First-principles data

| Formula | Space group | Case | Method | Remark | Result | measured |
|---|---|---|---|---|---|---|
| Sr2BN2Cl | R-3m, No. 166 | - | PBE | without LO-TO splitting | top optical phonon 1742 cm⁻¹ | - |
| CrI2 | P21 | +3% biaxial strain in the (010) plane | SCAN | - | net moment 0.00 μB per atom | - |
| Li2PbSi | P63/mmc | on the lattice of Mg2PbSi | revPBE | doubtful | density of states within about 0.2 eV of the Fermi level 0.380 states/eV per atom | - |
| Mo3WS5Se3 | P3m1, No. 156 | -1.6% biaxial strain in the (0001) plane | HSE06@PBE | - | calculated smallest direct gap 2.219 eV | - |
| chalcopyrite ZnGeAs2 | I-42d, No. 122 | -0.5% biaxial strain in the (110) plane | HSE06@PBE | - | calculated smallest direct gap 0.950 eV | unstrained ZnGeAs2 (chalcopyrite, I-42d): band gap = 1.15 eV (300 K) |
| In2Ga5As2Sb5 | Cm, No. 8 | +1% biaxial strain in the (100) plane, other dimensions held | PET-OMat-S (machine-learned potential) | - | energy relative to the unstrained cell 1.913 meV/atom; mean in-plane stress, positive in tension 1.009 GPa | - |
| ordered Ge0.5Si0.5C | I-42d, No. 122 | - | PBE+D3(BJ) | - | calculated smallest direct gap 1.542 eV | - |
| ordered V5Sn1.5Si1.5 | P-62m, No. 189 | -3.6% biaxial strain in the (10-10) plane | PBEsol | - | density of states within about 0.4 eV of the Fermi level 0.778 states/eV per atom; energy relative to the unstrained cell 19.41 meV/atom; mean in-plane stress, positive in tension -8.425 GPa | - |